{"compound": "NiTa2S4", "system": "freestanding sheet, fixed LiTa2S4 cell", "method": "PBEsol", "density of states within about 0.2 eV of the Fermi level [states/eV per atom]": 0.534}